DFT results

Q: What does DFT-HSE06 give for the (010) surface of Tl5Cl3Br2 (C2/m) (8.8 Å film)?
A: The computed band-gap energy is 3.77 eV.

Q: What does DFT-PBEsol give for IrAlF6 (R-3)?
A: The K0 is 47 GPa.

Task: estimate the r2SCAN+D3(BJ) result for a neutral Se interstitial in Y3CuSiSe7 (P6_3, hexagonal) (24-atom cell, from the pure elements).
Answer: formation energy E_f 2.13 eV

Task: estimate the DFT-PBEsol result for spinel ZnGa2O4 (Fd-3m).
Answer: directional harmonic mean hole mass ⟨1/mh*⟩⁻¹ 1.621 m0

Task: estimate the DFT-r2SCAN result for Ti2Co3Pt3 (R-3m, rhombohedral) (remark: doubtful).
Answer: K0 215 GPa

Task: estimate the DFT-HSE06 result for disilver selenide (Pnma, orthorhombic).
Answer: computed minimum direct band gap 0.412 eV
In experiments on Ag2Se (β, orthorhombic, P212121), the band gap is 0.15 eV (bulk).

Q: What does MACE-MPA-0+D3(BJ) (machine-learned potential) give for an Al-for-Ga substitution in perovskite YGaO3 (1 in 8)?
A: The substitutional energy is -2.96 eV.

Q: What does DFT-PBEsol give for Fe3Pt2Pd (P4/mmm)?
A: The elastic stiffness constant C13 is 164.0 GPa, the elastic stiffness constant C33 is 325.8 GPa, the elastic stiffness constant C44 is 126.8 GPa, the maximum site-projected spin moment is 2.925 μB, the VRH Poisson's ratio is 0.294 and the longitudinal sound velocity vl (polycrystalline) is 5.117 km s⁻¹.

Q: What does DFT-r2SCAN give for Sn3Si4C3 (P1, triclinic)?
A: The average DOS within approximately ±0.4 eV of the Fermi level is 0.180 states/eV per atom.

Q: What does DFT-r2SCAN give for LiMnIrO6 (P312) (remark: doubtful: a reported test of magnetic order or of stability may not show what is said of it)?
A: The net magnetic moment μ is 0.11 μB/atom.

Q: What does vdW-DF3-opt2 give for the Ta3Al2(100) surface (P4/mbm, tetragonal) (10.4 Å film)?
A: The electron work function is 4.55 eV.

Task: estimate the OFR2 result for Mg2Rh2Si (P4/mbm, tetragonal).
Answer: average DOS within approximately ±0.2 eV of the Fermi level 0.457 states/eV per atom

Q: What does PET-OMAD-S (machine-learned potential) give for NbMoWPt2Si6 (Cm, monoclinic)?
A: The G_Hill is 74.01 GPa, the E_Hill is 197.0 GPa, the highest Γ-point phonon frequency of the simulation cell is 398.6 cm⁻¹, the NbMo2Pt2Si6–NbW2Pt2Si6 mixing energy (Cm endmembers as reference) is 2.571 meV/atom, the VRH Poisson's ratio is 0.331 and the longitudinal sound velocity vl (polycrystalline) is 5.453 km s⁻¹.

Q: What does r2SCAN+SOC give for Ca substituting for K in CsKIn2Pb2 (P4mm) (1 in 4) (remark: doubtful)?
A: The average DOS within approximately ±0.4 eV of the Fermi level is 0.218 states/eV per atom.

Task: estimate the DFT-HSE06 result for a neutral Ir-site vacancy in IrPt (P4/nmm, tetragonal) (32-atom cell).
Answer: average DOS within approximately ±0.4 eV of the Fermi level 0.753 states/eV per atom

Task: estimate the MS-PBEl result for Al3Ga2N3As2 (C2, monoclinic) (remark: doubtful).
Answer: directional harmonic mean hole mass ⟨1/mh*⟩⁻¹ 2.185 m0